DFT results

We ran ωB97M-V/C-PCM//B3LYP-D4 on the oxidative attack of aqueous HO2⁻ on the Ga–As bond of the Ga(OH)2(H2O)–AsH2 cluster model of GaAs (3 further explicit waters, etchant at 1 mol/L, multistep oxidation) (remark: this method missed its lab check; includes the metal's uptake of water; the metal may hold too few waters) and found that its first-intermediate Gibbs energy relative to separated reactants, bond unbroken and no new group apart from water on the metal after oxidant splitting at 25 °C is -255.5 kJ mol⁻¹, its relative Gibbs energy of TS2 (hydrogen transfer, 25 °C, separated reactants as zero) is -216.4 kJ mol⁻¹, its ΔG_INT2 vs. infinitely separated reactants, intact bond and no new non-aqua ligand at the metal after oxidant scission, 25 °C is -282.8 kJ mol⁻¹, its Gibbs free energy of TS3 (Ga-O bond formation) relative to the separated reactants at 25 °C is -258.0 kJ mol⁻¹ and its Gibbs energy of the third intermediate relative to the separated reactants (with the bond whole and a new group other than water on the metal after the oxidant has split, 25 °C) is -263.4 kJ/mol. When a C atom (in C6H18N3Ti; bonded to 3 H and N; one of 6 alike) of the adsorbed product of the step Ti(NMe2)4 → Ti(NMe2)3* + NMe2* on pristine copper (111) substrate (coverage 1.14 per nm²) is calculated with PBEsol ΔSCF on r2SCAN+rVV10 geometries (remark: not checked against measurements; the product may have lower forms), the core-level C 1s binding-energy shift (relative to C bonded to 3 H and N in gaseous Ti(NMe2)4, a mean over 8 such atoms, after adding the adsorbate-free surface's work function) is -0.43 eV. When a Mo atom (bonded to 1 H at 1.78 Å and 10 Mo at 2.69 to 3.15 Å; bonded to the added H; in the electrode's outer plane) at H on O's site (1.8 Å into the monoclinic HfO2(010) from the electrode's outer plane) in a stack of monoclinic HfO2(010) film contacted on both sides by Mo(110) is calculated with LAK ΔSCF on r2SCAN geometries (remark: atoms' shifts narrowly missed their lab check; one small model of the interface; atoms move off their sites), the Mo 3d5/2 core-electron binding energy (CEBE) from the Fermi level, with one-line calibration to experiment is 228.02 eV and the Mo 3d core-level shift relative to the mean binding energy inside the defect-free electrode is -0.16 eV. When a Hf–Ge defect pair (Hf_Y–Ge_Y) in cubic O3Y2 (No. 206) (charge 0, on the Y site with 6 O at 2.28 Å and the Y site with 6 O at 2.25 to 2.33 Å, atom: Ge with 3 O at 2.00 to 2.05 Å, part of the defect) is calculated with DFT (r2SCAN), the ground-state q_Bader(Ge) is 1.28 e.